Crystal & Case & Functional & Result \\
\hline
tetragonal germania & complex formed by a Ga substitutional on Ge and a Si substitutional on Ge, charge 0, spin 1/2, about Cs symmetry, nucleus: Ge with 6 O at 1.87 to 1.92 Å, 4.27 Å from the atom with the most spin, mean of 2 alike & hybrid DFT (HSE06) & ⁷³Ge quadrupolar coupling constant 17.8 MHz; electric field gradient asymmetry parameter 0.24; N↑ − N↓ in the atom's Voronoi cell 0.000 electrons; s-orbital spin population in the atom's PAW sphere -0.001 electrons; atomic d spin population ρ_d (PAW sphere) 0.001 electrons \\
wurtzite aluminum nitride & complex formed by a Ge substitutional on Al and a Zr substitutional on Al, charge -1, spin 1/2, about Cs symmetry, nucleus: Ge with 3 N at 1.98 to 2.00 Å and 1 Zr at 2.60 Å, part of the defect, 2.6 Å from the atom with the most spin & PBEsol on HSE06 geometries & ⁷³Ge quadrupolar coupling constant 57.4 MHz; N↑ − N↓ in the atom's Voronoi cell 0.133 electrons \\